crystal	case	theory	remark	valence band top measured from that of the wurtzite phase, using anion alignment [eV]	shift of the conduction band minimum from its wurtzite-phase value, referenced to the anions [eV]
(Li, Ta) co-doped layered hexagonal GaN with 8.33% Li and 8.33% Ta on the cation sites, layers held flat	relaxed lattice parameters and positions (zero stress), one Ga$_{40}$Li$_4$Ta$_4$N$_{48}$ SQS, no configurational averaging	HSE06 on r²SCAN+rVV10 geometries	not checked against measurements	0.32	0.46
layered hexagonal (held flat) AlN with Mg on 16.7% of the cation sites and Ge on 16.7% of the cation sites	stress-free, one quasi-random Al32Mg8Ge8N48 cell	HSE06 on r²SCAN+rVV10 geometries	not checked against measurements	0.41	-0.08